Simulation summary

Formula; Space group; Method; aa component of the lattice thermal conductivity tensor at room temperature (BTE with r2SCAN force constants) [W/(m·K)]; Lattice thermal conductivity along the b axis at room temperature (BTE, r2SCAN) [W/(m·K)]; c-axis lattice thermal conductivity at room temperature from the Boltzmann transport equation with r2SCAN [W/(m·K)]; Thermal-conductivity-weighted median phonon mean free path at room temperature from r2SCAN BTE calculations [nm]; Mean κ_lat at room temperature with no phonon–isotope scattering (r2SCAN phonon BTE) [W/(m·K)]; Γ_4ph/Γ_total of heat-carrying phonons at room temperature (r2SCAN, BTE) [%]; measured
2H-AgGaO2; -; DFT (r2SCAN); 20.38; 20.38; 28.27; 46.1; 23.36; 12.2; -
CaBe2As2; P-3m1; DFT (r2SCAN); 31.12; 31.12; 15.76; 51.3; 26.38; 12.4; -
tetragonal F2Mg; -; DFT (r2SCAN); 18.68; 18.68; 29.82; 15.6; 22.73; 8.0; thermal conductivity 21 W/(m K) (single crystal, in the basal plane), thermal conductivity 30 W/(m K) (single crystal, along c)
Pr2S2Se; P-3m1; DFT (r2SCAN); 1.93; 1.93; 2.34; 15.5; 2.08; 8.9; -